We ran r2SCAN+rVV10 on HBr on an amorphous Ta2O5 film surface with [OH] = 4.7 nm⁻² (coverage 0.79 × 10¹⁴ cm⁻², molecular state) (remark: one small patch, and a learned potential made the glass; the surface is metastable, as it has a lower form; at best metastable, as a reacted form is lower in r2SCAN+rVV10) and found that its surface deformation energy is 0.14 eV, its deformation energy of the adsorbate is 0.04 eV, its interaction energy of the deformed adsorbate and surface is -0.66 eV, its non-local van der Waals contribution to the adsorption energy is -0.19 eV, its adsorption-induced change in zero-point energy is 0.04 eV and its harmonic wavenumber of the highest-frequency adsorbate mode is 1960 cm⁻¹. When Ta(NMe2)5 adsorbed on hydroxylated bixbyite In2O3(111), with 3.4 bridging OH per nm² (coverage 0.56 × 10¹⁴ cm⁻², molecular state) is calculated with r2SCAN+rVV10 (remark: the gap nearly closes, so it's sensitive to the cell and method; a bond of the surface opens), the surface deformation energy is 0.69 eV, the deformation energy of the adsorbate is 0.83 eV, the interaction energy of the deformed adsorbate and surface is -2.94 eV and the non-local van der Waals contribution to the adsorption energy is -0.85 eV. When WCl5 on Ta-ended bare θ-TaN(0001) (coverage 1.12 × 10¹⁴ cm⁻², molecular state) is calculated with r2SCAN+rVV10 (remark: partly dissociated, with a bond stretched by over 18%; the surface is metastable, as it has a lower form; at best metastable, as a reacted form is lower in r2SCAN+rVV10), the surface deformation energy is 0.30 eV, the deformation energy of the adsorbate is 2.80 eV, the interaction energy of the deformed adsorbate and surface is -9.90 eV, the non-local van der Waals contribution to the adsorption energy is -0.91 eV, the adsorption-induced change in zero-point energy is 0.02 eV and the harmonic wavenumber of the highest-frequency adsorbate mode is 325 cm⁻¹. We ran r2SCAN+rVV10 on ZnEt2 adsorbed on bare Ru(10-10) (coverage 1.09 per nm², intact) (remark: at best metastable, as a reacted form is lower in r2SCAN+rVV10) and found that its surface deformation energy is 0.22 eV, its deformation energy of the adsorbate is 1.14 eV, its interaction energy of the deformed adsorbate and surface is -4.42 eV and its non-local van der Waals contribution to the adsorption energy is -0.74 eV. When Ti(NMe2)4 adsorbed on Ge(100)-(2×1), with one H on each dimer atom (coverage 0.78 × 10¹⁴ cm⁻², molecular state) is calculated with r2SCAN+rVV10, the surface deformation energy is 0.01 eV, the deformation energy of the adsorbate is 0.03 eV, the interaction energy of the deformed adsorbate and surface is -0.68 eV and the non-local van der Waals contribution to the adsorption energy is -0.51 eV. When W(CO)6 adsorbed on hydroxylated β-Ga2O3(010), with 5.8 terminal OH and 5.8 bridging OH per nm² (coverage 0.73 per nm², intact) is calculated with r2SCAN+rVV10, the surface deformation energy is 0.09 eV, the deformation energy of the adsorbate is 0.02 eV, the interaction energy of the deformed adsorbate and surface is -0.89 eV and the non-local van der Waals contribution to the adsorption energy is -0.52 eV. We ran r2SCAN+rVV10 on EtOH adsorbed on bare amorphous HfO2 (coverage 0.84 × 10¹⁴ cm⁻², molecular state) (remark: one small patch, and a learned potential made the glass; at best metastable, as a reacted form is lower in r2SCAN+rVV10) and found that its surface deformation energy is 0.37 eV, its deformation energy of the adsorbate is 0.35 eV, its interaction energy of the deformed adsorbate and surface is -2.72 eV and its non-local van der Waals contribution to the adsorption energy is -0.31 eV. When acetylacetone (enol) adsorbed on α-quartz SiO2(0001) with 9.7 F per nm² (coverage 0.70 × 10¹⁴ cm⁻², molecular state) is calculated with r2SCAN+rVV10, the surface deformation energy is 0.05 eV, the deformation energy of the adsorbate is 0.01 eV, the interaction energy of the deformed adsorbate and surface is -0.50 eV and the non-local van der Waals contribution to the adsorption energy is -0.26 eV. When Ta(NtBu)(NEt2)3 adsorbed on Si(100)-(2×1), with one F on each dimer atom (coverage 0.42 × 10¹⁴ cm⁻², molecular state) is calculated with r2SCAN+rVV10 (remark: at best metastable, as a reacted form is lower in r2SCAN+rVV10), the surface deformation energy is 2.63 eV, the deformation energy of the adsorbate is 1.68 eV, the interaction energy of the deformed adsorbate and surface is -5.32 eV and the non-local van der Waals contribution to the adsorption energy is -1.02 eV. When SiHMe3 adsorbed on bare rutile TiO2(110) (coverage 0.87 × 10¹⁴ cm⁻², molecular state) is calculated with r2SCAN+rVV10 (remark: at best metastable, as a reacted form is lower in r2SCAN+rVV10), the surface deformation energy is 0.09 eV, the deformation energy of the adsorbate is 0.05 eV, the interaction energy of the deformed adsorbate and surface is -1.08 eV and the non-local van der Waals contribution to the adsorption energy is -0.39 eV. We ran r2SCAN+rVV10 on TiN(111) with a full layer of F in place of the next N layer, with adsorbed CF2 (coverage 1.08 × 10¹⁴ cm⁻², molecular state) (remark: an idealized termination; a bond of the surface opens) and found that its surface deformation energy is 1.38 eV, its deformation energy of the adsorbate is 0.01 eV, its interaction energy of the deformed adsorbate and surface is -1.72 eV, its non-local van der Waals contribution to the adsorption energy is -0.25 eV, its adsorption-induced change in zero-point energy is 0.08 eV and its harmonic wavenumber of the highest-frequency adsorbate mode is 1158 cm⁻¹. We ran r2SCAN+rVV10 on Ti(0001) with adsorbed SiHCl3 and no other surface species or termination layer (coverage 0.84 × 10¹⁴ cm⁻², molecular state) (remark: the slab's magnetism is unchecked; the slab's magnetism is probably much exaggerated; at best metastable, as a reacted form is lower in r2SCAN+rVV10) and found that its surface deformation energy is 0.04 eV, its deformation energy of the adsorbate is 0.01 eV, its interaction energy of the deformed adsorbate and surface is -0.53 eV, its non-local van der Waals contribution to the adsorption energy is -0.37 eV, its adsorption-induced change in zero-point energy is 0.00 eV and its harmonic wavenumber of the highest-frequency adsorbate mode is 2290 cm⁻¹. We ran r2SCAN+rVV10 on Ni(111) with adsorbed WCl5 and no other surface species or termination layer (coverage 1.20 × 10¹⁴ cm⁻², molecular state) and found that its surface deformation energy is 0.26 eV, its deformation energy of the adsorbate is 2.44 eV, its interaction energy of the deformed adsorbate and surface is -6.79 eV, its non-local van der Waals contribution to the adsorption energy is -0.92 eV, its adsorption-induced change in zero-point energy is 0.01 eV and its harmonic wavenumber of the highest-frequency adsorbate mode is 343 cm⁻¹. We ran r2SCAN+rVV10 on GaEt3 adsorbed on bare In0.5Ga0.5As(110) (coverage 0.69 × 10¹⁴ cm⁻², molecular state) (remark: the alloy is an ordered stand-in) and found that its surface deformation energy is 0.21 eV, its deformation energy of the adsorbate is 0.51 eV, its interaction energy of the deformed adsorbate and surface is -2.07 eV and its non-local van der Waals contribution to the adsorption energy is -0.55 eV. When CpHf(NMe2)3/Ta(110) (clean surface) (coverage 0.81 × 10¹⁴ cm⁻², molecular state) is calculated with r2SCAN+rVV10 (remark: partly dissociated, with a bond stretched by over 18%), the surface deformation energy is 0.69 eV, the deformation energy of the adsorbate is 5.81 eV and the interaction energy of the deformed adsorbate and surface is -10.35 eV. When MgCp2 adsorbed on W(110), with half a layer of O in threefold hollows (2×1) (coverage 0.88 × 10¹⁴ cm⁻², molecular state) is calculated with r2SCAN+rVV10 (remark: partly dissociated, with a bond stretched by over 18%), the surface deformation energy is 0.53 eV, the deformation energy of the adsorbate is 2.91 eV, the interaction energy of the deformed adsorbate and surface is -5.06 eV and the non-local van der Waals contribution to the adsorption energy is -0.88 eV.